Calculated properties

Within r²SCAN, monoclinic KTlCu4Nb2S8 (space group Pm, monoclinic) ((100) plane strained biaxially by -2%) is found to have a maximum distance from Nb to its first-shell neighbors of 2.332 Å and a strain component in the direction normal to (100) of 0.764 %.